Simulation summary

low-density a-InGaZnO4 (ρ = 4.75 g/cm³), O atom (bonded to 2 Ga and 1 Zn; 2.79 Å from the defect) at an O vacancy holding one H (charge -1; as H on metal; the missing O was bonded to 1 In, 1 Ga and 1 Zn; nearest metals Zn at 1.6 Å, Ga at 2.0 Å, In at 2.5 Å, Ga at 3.2 Å and Zn at 3.7 Å) / HSE06 on r2SCAN geometries (remark: such values missed their lab check; a learned potential made the glass; metals trap two of the electrons, and in HSE06 such forms are almost never as stable as charge +1) / NQCC C_Q for ¹⁷O 5.07 MHz
amorphous In-Ga-Zn oxide (In:Ga:Zn = 3:1:1), O atom (bonded to 2 In and 1 Zn; 3.02 Å from the defect) at an O vacancy holding one H (charge -1; as H on metal; the missing O was bonded to 2 In and 1 Zn; nearest metals Ga at 1.1 Å, Zn at 1.8 Å, Zn at 2.0 Å, In at 3.3 Å and Zn at 3.4 Å) / HSE06 on r2SCAN geometries (remark: such values missed their lab check; a learned potential made the glass; it may ionize in a larger cell; metals trap two of the electrons, and in HSE06 such forms are almost never as stable as charge +1; the sign means little, as η is near 1) / NQCC C_Q for ¹⁷O 4.99 MHz
amorphous In-Ga-Zn-O (In:Ga:Zn = 2:1:1), O atom (bonded to 1 In, 1 Ga and 2 Zn at 1.87 to 2.18 Å), quenched sample no. 1, free of defects / LAK on r2SCAN geometries (remark: such values missed their lab check; a learned potential made the glass) / NQCC C_Q for ¹⁷O -1.73 MHz
amorphous In-Ga-Zn oxide (In:Ga:Zn = 1:1:2), O atom (bonded to 1 In, 1 Ga and 1 Zn; 3.18 Å from the defect) at an O vacancy (charge 0; the missing O was bonded to 1 In, 1 Ga and 2 Zn; nearest metals Zn at 1.8 Å, Ga at 2.1 Å, In at 2.5 Å, Zn at 2.6 Å and Zn at 2.9 Å) / DFT (r2SCAN) (remark: such values missed their lab check; a learned potential made the glass) / NQCC C_Q for ¹⁷O 4.43 MHz / asymmetry parameter η of the electric field gradient tensor 0.42
amorphous In-Ga-Zn-O (In:Ga:Zn = 4:2:3), O atom (bonded to 2 In and 2 Ga at 1.88 to 2.44 Å), quenched sample no. 5, free of defects / LAK on r2SCAN geometries (remark: such values missed their lab check; a learned potential made the glass) / NQCC C_Q for ¹⁷O 4.55 MHz
non-crystalline Ga-Zn oxide of metal composition Ga:Zn = 1:1, O atom (bonded to 1 Ga and 3 Zn; 2.70 Å from the defect) at an O vacancy (charge 0; the missing O was bonded to 2 Ga and 2 Zn; nearest metals Ga at 1.4 Å, Ga at 1.6 Å, Zn at 2.3 Å, Zn at 2.8 Å and Zn at 2.9 Å) / LAK on r2SCAN geometries (remark: such values missed their lab check; a learned potential made the glass) / NQCC C_Q for ¹⁷O 2.26 MHz
amorphous In-Ga-Zn-O (In:Ga:Zn = 2:2:1), O atom (bonded to 1 In, 2 Ga and 1 Zn at 1.88 to 2.14 Å), quenched sample no. 1, free of defects / r2SCAN with semicore states (remark: such values missed their lab check; a learned potential made the glass) / NQCC C_Q for ¹⁷O 1.97 MHz
am-Ga2O3, O atom (bonded to 3 Ga; to 4 Ga without the defect; 3.61 Å from the defect) at interstitial H (charge +1; as a hydroxyl; nearest metals Ga at 2.4 Å, Ga at 2.6 Å, Ga at 2.6 Å, Ga at 3.1 Å and Ga at 3.4 Å) / LAK on r2SCAN geometries (remark: such values missed their lab check; a learned potential made the glass; includes a lasting rearrangement of the glass) / NQCC C_Q for ¹⁷O 5.28 MHz
non-crystalline In-Ga oxide of metal composition In:Ga = 1:1, O atom (bonded to 2 In and 2 Ga; 2.74 Å from the defect) at interstitial H (charge -1; as H on metal; nearest metals In at 1.9 Å, In at 2.3 Å, In at 2.7 Å, In at 3.2 Å and Ga at 3.4 Å) / LAK on r2SCAN geometries (remark: such values missed their lab check; a learned potential made the glass; usually not the lowest form at this charge) / NQCC C_Q for ¹⁷O -2.27 MHz